Calculated properties

BiBrHg2 (No. 160) by DFT-PBE => volume 40 Å³/atom
HfN5Zr4 (No. 87), +2.4% biaxial strain in the (100) plane by MACE-MPA-0 (machine-learned potential) => volume 13 Å³/atom
CoMnSn2 (No. 225), -1.6% biaxial strain in the (111) plane by DFT-PBEsol (remark: not the ground state) => volume 16 Å³/atom
PbSeSnTe (No. 123), -2% uniaxial strain along [110] by PET-OMat-S (machine-learned potential) => volume 31 Å³/atom
V2WMoS8 (P-6m2), +1% uniaxial strain along [1-100] by PBE+D3(BJ) => volume 17 Å³/atom
LaMgO4Y (No. 107), at 2 GPa by WC => volume 12 Å³/atom
AlO3V (No. 161), spins ferromagnetic by DFT-PBE => volume 10 Å³/atom
O8Ti3Zr (No. 8), +2% uniaxial strain along [100] by PW91 => volume 12 Å³/atom